Calculated properties

* tetragonal Mn3Ga, uniaxial strain ε = +1% along [001]: r2SCAN+rVV10 volume 13 Å³/atom
* BaPtIrGe2 (I-4m2): LDA volume 21 Å³/atom
* Sn2GePb9 (P3m1): PBEsol volume 38 Å³/atom
* ZrTe2 (P6_3mc): rVV10 volume 32 Å³/atom